First-principles data

crystal  space group  system  method  remark  result
gaseous TaEtCl3  -  name: trichloro(ethyl)tantalum  ωB97M-V without VV10//ωB97X-D3(BJ)  -  dipole moment 1.51 D
amorphous InGaZnO4 of low density (5.24 g/cm³)  -  In atom (bonded to 4 O; to 5 O without the defect; 2.46 Å from the defect) at an O vacancy (charge 0; the missing O was bonded to 1 In, 2 Ga and 1 Zn; nearest metals Zn at 1.7 Å, Ga at 1.8 Å, Ga at 1.9 Å, In at 2.5 Å and Zn at 3.7 Å)  r²SCAN  such values missed their lab check, which had only other elements; a learned potential made the glass  quadrupole coupling C_Q of ¹¹⁵In 286 MHz; field-gradient asymmetry η 0.79
c-Si  -  defect pair of a substitutional Zn impurity and a Cu interstitial defect, charge 0, spin 1/2, about Cs symmetry, nucleus: Si with 3 Si at 2.34 to 2.36 Å, 1 Cu at 2.53 Å and 1 Zn at 2.55 Å, with the most spin, mean of 2 alike  HSE  the isotropic part lacks core polarization  principal ²⁹Si hyperfine value (smallest in size) -47.0 MHz; principal ²⁹Si hyperfine value (middle in size) -48.1 MHz; principal ²⁹Si hyperfine value (largest in size) -116 MHz
tantalum nitride (Ta₄N₃)  I4/mmm, no. 139  Al diffusion via vacancies, ordered alloy, substitutional on the Ta site, paired with a Ta vacancy  r²SCAN  -  Bader charge of Al (at the transition state) 2.32 e; magnetic moment of Al (at the transition state) 0.0 μB; relaxation volume (at the transition state) -6.0 Å³; shortest Al-N distance (at the transition state) 2.03 Å
bare (0001)-oriented ruthenium surface  -  ordered monolayer of the phosphonic acid C6H7O3P (R-PO(OH)2 → RPO3* + H2, R = phenyl), 4.54 × 10¹⁴ molecules/cm², 2 per cell  BEEF-vdW on rev-vdW-DF2 geometries  this kind of calculation missed its lab check; such changes were mostly too negative  change in work function on coating -1.13 eV
gaseous triethoxyarsine (As(OEt)3)  -  As atom (bonded to 3 O), isolated molecular species  PBEsol ΔSCF on r²SCAN+rVV10 geometries  its lab check passed, but lacked some of these elements  core-level As 3d5/2 binding-energy shift (relative to As bonded to 3 H in gaseous AsH3) 0.43 eV
gas-phase reaction GeH2Cl2 → GeHCl2 + H  -  -  PBE0-D3(BJ)  -  bond dissociation enthalpy at 298 K 322.8 kJ/mol; reaction entropy at 298 K and 1 bar 125 J/(mol K)
amorphous oxide of In and Zn in the atomic ratio 1:1  -  O atom (of a hydroxyl; neighbours Zn at 2.04 Å (which has 4 O), Zn at 2.05 Å (4 O), In at 2.24 Å (6 O); H at 0.970 Å; 0.97 Å from the defect) at interstitial H (charge +1; as a hydroxyl; nearest metals Zn at 2.5 Å, Zn at 2.5 Å, In at 2.8 Å, In at 2.9 Å and In at 3.1 Å)  LAK ΔSCF on r²SCAN geometries  a learned potential made the glass; without the cell's charged background, about 0.2 eV higher per unit of positive charge  core-level O 1s binding-energy shift (relative to its element's mean in the defect-free film) 2.29 eV